Within GGA-PBE, LaSc2RuO6 [No. 146] is found to have a largest atomic spin magnetic moment of 0.780 Bohr magnetons.